Calculated properties

compound, space group, system, method, result
YIrCoSi2, "I-4m2, #119", -, optPBE-vdW, density of states within about 0.2 eV of the Fermi level 0.451 states/eV per atom
TaZnSi2, P4/mmm, on the lattice of TaZnAl2, r2SCAN meta-GGA, "density of states within about 0.2 eV of the Fermi level 0.583 states/eV per atom; Drude plasma energy (mean over directions) 7.434 eV; Drude plasma energy (in the basal plane) 7.223 eV; Drude plasma energy (along c) 7.839 eV; resistivity times mean free path, ρλ (mean over directions) 7.127 10⁻¹⁶ Ω m²; resistivity times mean free path, ρλ (in the basal plane) 7.516 10⁻¹⁶ Ω m²"
VIr2Zn, "P4/mmm, #123", -, HSE03, density of states within about 0.2 eV of the Fermi level 0.585 states/eV per atom; mean Fermi velocity 5.642 10⁵ m/s
Ga2TeSe, R-3m, -, DFT-LDA, density of states within about 0.2 eV of the Fermi level 0.402 states/eV per atom; mean Fermi velocity 9.561 10⁵ m/s